Calculated properties

* Ca2CdSn (Fm-3m): DFT (r2SCAN) computed VBM–CBM gap 0.00 eV
* niobium oxydibromide (NbOBr2) (No. 12): MACE-MPA-0+D3(BJ) (machine-learned potential) cell volume per atom 22.6 Å^3/atom
* HfZr2Pt4Ge4 (hafnium zirconium platinum germanide) (No. 71), under 8 GPa pressure: DFT (r2SCAN) cell volume per atom 16.5 Å^3/atom
* Ni-In-Ga compound Ni4InGa5 (No. 8): DFT (PBEsol) cell volume per atom 14.1 Å^3/atom
* TiMnTe8 (titanium manganese telluride) (No. 89): hybrid DFT (HSE06) electronic density of states near the Fermi level (within about 0.2 eV) 0.287 states/eV per atom, maximum spin magnetic moment on a single atom 4.330 μB
* Sn5STe4 (Imm2): HSE12s computed VBM–CBM gap 0.00 eV
* Nb2WReS8 (niobium tungsten rhenium sulfide) (No. 25), in the Nb2WReSe8 lattice: DFT (LDA) computed VBM–CBM gap 0.00 eV
* BaNa2GeSSe3 (P1): GW (G0W0@r²SCAN) computed E_g^dir 3.481 eV
* MnCu4S5 (manganese copper sulfide) (No. 82): DFT (r2SCAN) (remark: doubtful) total magnetic moment per atom 0.23 μB per atom
* W3VS8 (P-6m2): HSE06+D3(BJ) maximum spin magnetic moment on a single atom 1.118 μB
* Sr4SeTe3 (Cmmm), -2.4% uniaxial strain along [100]: DFT (PBEsol) direction-averaged hole mass m_h (harmonic mean) 0.339 mₑ, energy relative to the unstrained structure 3.089 meV/atom, axial stress under uniaxial loading (tensile positive) -1.214 GPa
* Al5As4Sb (I-4), +1.5% uniaxial strain along [001]: DFT (r2SCAN) CBM effective mass 0.32 mₑ